Simulation summary

According to RPBE//r2SCAN+rVV10, a neutral Ca atom on Ga's site in clean GaN (101̄0) facet (in-plane supercell area 1.32 nm²) (remark: r2SCAN+rVV10 missed its lab check; includes a rearrangement of the surface) has a segregation energy from the sixth atomic layer to the top atomic layer, negative if favourable of -2.54 eV.
According to harmonic transition-state theory on r2SCAN+rVV10//rev-vdW-DF2, splitting of chemisorbed CH₃C(CH₂)OH into adsorbed CH₃C(CH)OH and a hydrogen adatom on Si-terminated CoSi₂(111) (remark: the same calculation in rev-vdW-DF2 missed its lab check on barriers) has a 200 °C forward rate constant, log10(k/s⁻¹) of 9.5, a 300 °C forward rate constant, log10(k/s⁻¹) of 10.0, a 400 °C forward rate constant, log10(k/s⁻¹) of 10.4, a log10 of the reverse rate coefficient in s⁻¹ per surface site at 300 °C, for unit coverages of the reacting species of 6.1 and a reactive sticking coefficient at 300 °C (log10) of 0.0.
At the PBEsol on r2SCAN geometries level, Pd substituting for Ni at the (112) antiphase boundary in Ni-Al compound NiAl (Pm3̄m, no. 221) (1/2[111̄] translation across the fault plane) (remark: not checked against measurements) shows a ΔE_seg (site adjacent to the fault plane, nearest position, negative = segregation favored) of -0.297 eV.
At the r2SCAN+rVV10 level, tetragonal (P42/nmc) ZrO2 with Gd on 12.5% of the cation sites, Ce on 6.25% of the cation sites and compensating vacancies on 3.12% of the O sites (stress-free, one quasi-random Zr26Gd4Ce2O62 cell) (remark: this method missed its lab check) shows an energy difference from the monoclinic phase, E − E_monoclinic of -48.8 meV per formula unit.